Computed values

MgHfIrAl [F-43m] / PET-MAD-S 1.6 (machine-learned potential) / lowest optical-branch frequency at the BZ center (negative for an imaginary mode): 119.2 cm⁻¹
GaLaSe2 [P2_1], under 1 GPa pressure / PBEsol / lowest optical-branch frequency at the BZ center (negative for an imaginary mode): 14.59 cm⁻¹